Calculations on eta-Cu₂In (P6₃/mmc, no. 194) with r2SCAN yield a volume of 14.9 Å³/atom. With r2SCAN, we obtain for Ca₅Al₃ (I4/mcm, no. 140) a magnetisation of 0.006 T and a spin polarisation at Fermi level of 10 %. Calculations on In₂GaI₃ (Immm, no. 71) with HSE06 yield a theoretical least direct gap of 1.57 eV, a theoretical band gap with spin-orbit coupling of 1.45 eV and a theoretical least direct gap with spin-orbit coupling of 1.51 eV. With r2SCAN, we obtain for Sc₃NiZn₂ (P4/mmm, no. 123) an interband ε2 (0.5 eV) of 37, an interband ε2 (0.75 eV) of 23, an interband ε2 (1 eV) of 18, an interband ε2 (1.25 eV) of 10, an interband ε2 (1.5 eV) of 8.8 and an interband ε2 (2 eV) of 11.